Simulation summary

| Formula | Space group | System | Functional | Result |
|---|---|---|---|---|
| In5N2Sb3 | Imm2 | - | LDA | density of states within about 0.2 eV of the Fermi level 0.144 states/eV per atom |
| LaN2 | Fm-3m | - | LDA | density of states within about 0.2 eV of the Fermi level 1.359 states/eV per atom; mean Fermi velocity 3.166 10⁵ m/s |
| Ta8W | I4/mmm | +3.6% shear strain between [100] and [001] | r²SCAN | density of states within about 0.2 eV of the Fermi level 1.145 states/eV per atom; energy relative to the unstrained cell 6.078 meV/atom; shear stress 2.761 GPa |
| Hg₂Mg₅Ba | Immm | - | vdW-DF-C09 | density of states within about 0.2 eV of the Fermi level 0.513 states/eV per atom |
| Fe₂Sr₂OSe₂F₂ | I4/mmm | spins ferromagnetic | LDA | density of states within about 0.2 eV of the Fermi level 0.572 states/eV per atom; spin polarisation near the Fermi level -40.82 %; largest spin moment on one atom 3.216 μB |
| Zr2Ti4GeAs2 | Amm2 | at 3 GPa | GGA-PBEsol | density of states within about 0.2 eV of the Fermi level 0.580 states/eV per atom |
| CdPt₂Sc | P4/mmm | on the lattice of ScPt2Zn | PBEsol+SOC | density of states within about 0.2 eV of the Fermi level 0.249 states/eV per atom; mean Fermi velocity 7.657 10⁵ m/s |
| GaTa₂Si | P6₃/mmc | - | vdW-DF-C09 | density of states within about 0.2 eV of the Fermi level 0.549 states/eV per atom |
| Cu₃FeHf₄ | Pmmm | - | LDA+SOC | density of states within about 0.2 eV of the Fermi level 0.945 states/eV per atom |
| MoHf₇ | I4/mmm | - | GGA-PBEsol | density of states within about 0.2 eV of the Fermi level 1.462 states/eV per atom |
| Pt₃S₂Se₂Te₂ | P3m1 | - | rev-vdW-DF2 | density of states within about 0.2 eV of the Fermi level 0.395 states/eV per atom |
| AuSi | P6₃/mmc | - | HSE | density of states within about 0.2 eV of the Fermi level 0.306 states/eV per atom; mean Fermi velocity 10.56 10⁵ m/s; shear modulus (Hill average) 19.56 GPa; Young's modulus (Hill average) 55.49 GPa; elastic constant C11 141.9 GPa; elastic constant C12 111.8 GPa |